First-principles data

Q: What does GGA-PBE give for the point defect Al_Ti in MgB2TiO6 in R-3, rhombohedral (1 in 4)?
A: The ΔE_sub is 2.52 eV.

Q: What does GGA-PBEsol give for Sb2ScFeO6 in R3m, rhombohedral (remark: not the ground state)?
A: The ρ is 5.305 g cm⁻³, the average nearest-neighbor distance is 1.977 Å, the cell length a is 5.720 Å, the lattice constant c is 14.59 Å and the average distance from Sb to its 6 nearest neighbors is 2.528 Å.

Q: What does GGA-PBE give for the (001) surface of rock-salt gallium(III) nitride in Fm-3m, cubic (8.4 Å film) (remark: doubtful: it includes the strain energy of another functional's geometry)?
A: The E_surf is 0.82 J m-2.

Task: estimate the DFT-LDA result for a neutral Mo vacancy (site 4 of 4) in Mo4Se3Te5 in Cm (24-atom cell).
Answer: calculated energy gap between occupied and unoccupied states 0.000 eV

Q: What does GGA-PBEsol give for the (11-20) surface of CaMgS2 in R-3m, rhombohedral (7.7 Å film)?
A: The ionization potential (IP) is 4.78 eV.

Task: estimate the PET-OMAD-S (machine-learned potential) result for ordered Sc0.5Al0.5N in P4/mmm, tetragonal.
Answer: atomic volume 9.9 Å³ per atom

Task: estimate the GGA-PBEsol result for the point defect C_Si⁰ in 3C-silicon carbide in F-43m, cubic (54-atom cell).
Answer: mean radial displacement of the defect's first coordination shell (positive outward) -0.205 Å and maximum host-atom displacement 0.205 Å

Q: What does AM05 give for the (100) surface of CdZn2S2Se in Imm2, orthorhombic (7.9 Å film)?
A: The EA is 3.67 eV.